{"formula": "SrAc₂S₂H₄", "sg": "I4/mmm, no. 139", "case": "(100)-oriented surface, 6.2 Å thick film", "xc": "HSE06", "electron affinity [eV]": 2.5}
{"formula": "CaPS₃", "sg": "R3̄, no. 148", "case": "2D slab, 1-layer-thick film", "xc": "SCAN+rVV10", "electron affinity [eV]": 3.9}
{"formula": "CsTbS₂", "sg": "R3̄m, no. 166", "case": "(112̄0)-oriented surface, 8.1 Å thick film", "xc": "HSE06", "electron affinity [eV]": 1.6}
{"formula": "H₂P₂ZrO₆", "case": "N on the O site in a sheet, 1 out of 18", "xc": "LDA", "remark": "doubtful", "electron affinity [eV]": 5.8}